Task: estimate the BEEF-vdW on rescaled rev-vdW-DF2 geometries result for a layer of atomic O on the Rh(100) surface (θ_O = 5.2 atoms/nm²) (remark: the same calculation in rev-vdW-DF2 missed its lab check on pure metals).
Answer: average O adsorption energy referenced to gaseous H2O less H2, negative if exothermic 0.54 eV

Q: What does RPBE on rescaled rev-vdW-DF2 geometries give for a layer of atomic O on the Sc-terminated ScSi(010) surface (axes c < a < b, 5.2 O atoms/nm²) (remark: the same calculation in rev-vdW-DF2 missed its lab check on pure metals)?
A: The average O adsorption energy referenced to gaseous H2O less H2, negative if exothermic is -1.31 eV.